Computed values

[TPSSh] NaMoIn2F6 [I4/mmm]: computed band gap = 1.97 eV
[rev-vdW-DF2] Ta3Pd [Cmmm, orthorhombic], at a pressure of 12 GPa: computed band gap = 0.00 eV